First-principles data

Ga10P8SbAs (Pm) by SCAN (remark: doubtful: it includes the strain energy of another functional's geometry) -> energy of mixing from Ga5P4As and Ga5P4Sb in the R3m structure 0.260 meV/atom